Calculations on a neutral Ti vacancy in Hf2TiNb3N6 (space group P3m1) (48-atom cell, from the pure elements) with r²SCAN yield a formation energy of 3.69 eV. With RPBE, we obtain for a neutral In antisite on the Al site (site 2 of 3) in ordered In0.5Al1.5O3 (space group Cm) (pure-element reservoirs, 30-atom supercell) (remark: doubtful: it includes the strain energy of another functional's geometry) a formation energy of 4.26 eV.